Computed values

r²SCAN predicts that a (100)-oriented surface of tetragonal Ag5 F4 S1 [I4/m] (d_slab = 7.8 Å) has a near-Fermi-level density of states (DOS, window half-width ≈ 0.2 eV) of 0.396 states/eV per atom.
PBEsol+SOC gives monoclinic Br6 Ir1 K2 [C2/m] a near-Fermi-level density of states (DOS, window half-width ≈ 0.2 eV) of 0.523 states/eV per atom and a max. atomic spin moment ms of 0.024 Bohr magnetons.
LDA predicts that a (101)-oriented surface of tetragonal Ru2 Ti3 [P4/mmm] (d_slab = 11.9 Å) has a near-Fermi-level density of states (DOS, window half-width ≈ 0.2 eV) of 0.789 states/eV per atom.
r²SCAN+SOC gives a (110)-oriented surface of cubic Ti1 W3 [Fm-3m] (d_slab = 6.7 Å) a near-Fermi-level density of states (DOS, window half-width ≈ 0.2 eV) of 0.962 states/eV per atom.